Crystal  Symmetry  Case  Method  Remark  Result
NiHfAs2  Pnma  (001) slab, film 13.0 angstroms in thickness  r2SCAN+rVV10  -  mean density of states in a window of roughly ±0.2 eV centred on E_F 0.540 states/eV per atom
BaZrIr  P4/nmm  (100) slab, film 11.7 angstroms in thickness  DFT (PBEsol)  -  mean density of states in a window of roughly ±0.2 eV centred on E_F 1.180 states/eV per atom
La4AgAl  P4/mmm  (101) slab, film 10.9 angstroms in thickness  DFT-LDA  -  mean density of states in a window of roughly ±0.2 eV centred on E_F 1.163 states/eV per atom
SrNiGe2  R-3m  (11-20) slab, film 4.0 angstroms in thickness  DFT (PBEsol)  -  mean density of states in a window of roughly ±0.2 eV centred on E_F 0.806 states/eV per atom
Pd2AsTe  P-6m2  -  r2SCAN+SOC  -  mean density of states in a window of roughly ±0.2 eV centred on E_F 0.529 states/eV per atom
CaScSe2  P4/mmm  -  DFT (PBEsol)  -  mean density of states in a window of roughly ±0.2 eV centred on E_F 0.405 states/eV per atom; avg. Fermi velocity v_F 5.760 10⁵ m/s; G_VRH 44.20 GPa; E_Hill 109.2 GPa; C11 122.8 GPa; C12 66.83 GPa
Co4Ga3Ge  P4/mmm  (110) slab, film 8.0 angstroms in thickness  HSE12  -  mean density of states in a window of roughly ±0.2 eV centred on E_F 0.155 states/eV per atom; electron spin polarization in an energy window around E_F 32.50 %; largest local magnetic moment (spin contribution) 1.866 Bohr magnetons
Hf3Zr2Ti2N7  C2/m  (100) slab, film 9.8 angstroms in thickness  HSE06 hybrid DFT  -  mean density of states in a window of roughly ±0.2 eV centred on E_F 0.306 states/eV per atom
TiTaSb  I4/mmm  -  DFT (PBEsol)  -  mean density of states in a window of roughly ±0.2 eV centred on E_F 0.624 states/eV per atom; G_VRH 36.93 GPa; E_Hill 101.8 GPa; C11 156.9 GPa; C12 145.7 GPa; C13 93.39 GPa
Mg7In2  P-31m  (11-20) slab, film 5.5 angstroms in thickness  DFT (PBEsol)  doubtful: the cells may differ in a second way, such as a distortion that only some of them made, so their differences needn't come from the stated change  mean density of states in a window of roughly ±0.2 eV centred on E_F 0.400 states/eV per atom
In4AlPSb4  Imm2  -  WC  -  mean density of states in a window of roughly ±0.2 eV centred on E_F 0.014 states/eV per atom
LaIrAl3  I4mm  -  r2SCAN meta-GGA  -  mean density of states in a window of roughly ±0.2 eV centred on E_F 0.567 states/eV per atom
LaZnSi  P-6m2  (11-20) slab, film 4.2 angstroms in thickness  GAM  -  mean density of states in a window of roughly ±0.2 eV centred on E_F 1.219 states/eV per atom
NbV6Mo2  C2/m  (100) slab, film 9.1 angstroms in thickness  GAM  -  mean density of states in a window of roughly ±0.2 eV centred on E_F 1.243 states/eV per atom
Ni3GeSi  -  (11-20) film, about 8 Å thick (on the ordered crystal's own axes), with V for the outermost Ge  DFT (PBEsol)  -  mean density of states in a window of roughly ±0.2 eV centred on E_F 0.820 states/eV per atom; electron spin polarization in an energy window around E_F 24.31 %; largest local magnetic moment (spin contribution) 1.126 Bohr magnetons
Ag9Cu  P4/mmm  (101) slab, film 8.5 angstroms in thickness  BEEF-vdW  -  mean density of states in a window of roughly ±0.2 eV centred on E_F 0.297 states/eV per atom
Pd2NiTe2  Ibam  (010) slab, film 5.6 angstroms in thickness  r2SCAN+rVV10  -  mean density of states in a window of roughly ±0.2 eV centred on E_F 0.569 states/eV per atom
NaNdO2  I41/amd  -  PBEsol+SOC  -  mean density of states in a window of roughly ±0.2 eV centred on E_F 1.386 states/eV per atom; largest local magnetic moment (spin contribution) 2.800 Bohr magnetons; magnitude of the largest atomic orbital magnetic moment 2.730 Bohr magnetons
Mg4CuO5  I4/mmm  (110) slab, film 8.4 angstroms in thickness  r2SCAN meta-GGA  -  mean density of states in a window of roughly ±0.2 eV centred on E_F 0.095 states/eV per atom; electron spin polarization in an energy window around E_F -99.93 %; largest local magnetic moment (spin contribution) 0.754 Bohr magnetons
TiTaAl  P63/mmc  -  r2SCAN+rVV10  -  mean density of states in a window of roughly ±0.2 eV centred on E_F 0.343 states/eV per atom
ScRh4  I4/m  (110) slab, film 4.3 angstroms in thickness  DFT (PBEsol)  -  mean density of states in a window of roughly ±0.2 eV centred on E_F 1.573 states/eV per atom
IrCo3Ni  R3m  (11-20) slab, film 7.7 angstroms in thickness  DFT-LDA  -  mean density of states in a window of roughly ±0.2 eV centred on E_F 1.401 states/eV per atom; electron spin polarization in an energy window around E_F -36.55 %; largest local magnetic moment (spin contribution) 1.873 Bohr magnetons
Nb5VW4  P4/mmm  (110) slab, film 9.0 angstroms in thickness  DFT (PBEsol)  -  mean density of states in a window of roughly ±0.2 eV centred on E_F 0.959 states/eV per atom
CaPtZn3  -  slab model of the (110) surface, ~10 Å thick ({112} of the parent tetragonal lattice), outermost Ca replaced by La  r2SCAN meta-GGA  -  mean density of states in a window of roughly ±0.2 eV centred on E_F 0.465 states/eV per atom